With r²SCAN, we obtain for Zr3SnN in Pm-3m a mass density of 7.33 g cm⁻³, a ΔE vs. competing phases of 207 meV atom⁻¹, a crystal binding energy relative to isolated atoms of 5.96 eV atom⁻¹ and a total DOS at the Fermi energy of 1.32 per eV per atom. With r2SCAN+rVV10, we obtain for tetragonal BeZnGe2As4 in I-4 a mass density of 5.16 g cm⁻³, a ΔE vs. competing phases of 9 meV atom⁻¹ and a crystal binding energy relative to isolated atoms of 3.46 eV atom⁻¹. Calculations on cubic Pr2Zr2O7 in Fd-3m with r²SCAN yield a mass density of 6.15 g cm⁻³ and a ΔE vs. competing phases of -39 meV atom⁻¹. Experimentally, Pr2Zr2O7 (Fd-3m) has a density of 6270 kg/m³. With r²SCAN, we obtain for double perovskite Ca2FeReO6 a mass density of 6.09 g cm⁻³, a ΔE vs. competing phases of -27 meV atom⁻¹, a crystal binding energy relative to isolated atoms of 5.77 eV atom⁻¹ and a total DOS at the Fermi energy of 0.34 per eV per atom. Calculations on hexagonal LaHBr2 in P63/mmc with rev-vdW-DF2 yield a mass density of 4.93 g cm⁻³ and a ΔE vs. competing phases of -42 meV atom⁻¹. With GGA-PBEsol, we obtain for monoclinic Pd6B in C2/c a mass density of 11.27 g cm⁻³, a ΔE vs. competing phases of -4 meV atom⁻¹ and a total DOS at the Fermi energy of 0.74 per eV per atom. Calculations on cubic Ca3Ni4Ga4 in I-43m with r²SCAN yield a mass density of 5.36 g cm⁻³, a ΔE vs. competing phases of -37 meV atom⁻¹, a crystal binding energy relative to isolated atoms of 3.80 eV atom⁻¹ and a total DOS at the Fermi energy of 0.40 per eV per atom. Calculations on tetragonal TiZn4 in I4/m (nonmagnetic calculation) with r²SCAN yield a mass density of 7.01 g cm⁻³, a crystal binding energy relative to isolated atoms of 2.15 eV atom⁻¹ and a total DOS at the Fermi energy of 0.712 per eV per atom. With r²SCAN, we obtain for orthorhombic MgZr2O5 in Cmcm a mass density of 4.42 g cm⁻³, a ΔE vs. competing phases of 56 meV atom⁻¹ and a crystal binding energy relative to isolated atoms of 6.90 eV atom⁻¹. Calculations on monoclinic K2CdSnO4 in P2/c with r2SCAN+rVV10 yield a mass density of 5.38 g cm⁻³, a ΔE vs. competing phases of -39 meV atom⁻¹ and a crystal binding energy relative to isolated atoms of 4.01 eV atom⁻¹. Calculations on orthorhombic Pd3Sn2Sb in Cmcm with r2SCAN+rVV10 yield a mass density of 9.40 g cm⁻³, a ΔE vs. competing phases of 5 meV atom⁻¹, a crystal binding energy relative to isolated atoms of 4.34 eV atom⁻¹ and a total DOS at the Fermi energy of 0.48 per eV per atom. Calculations on orthorhombic AgSn2Se3 in Immm with r2SCAN+rVV10 yield a mass density of 6.71 g cm⁻³, a ΔE vs. competing phases of 23 meV atom⁻¹, a crystal binding energy relative to isolated atoms of 3.41 eV atom⁻¹ and a total DOS at the Fermi energy of 0.34 per eV per atom.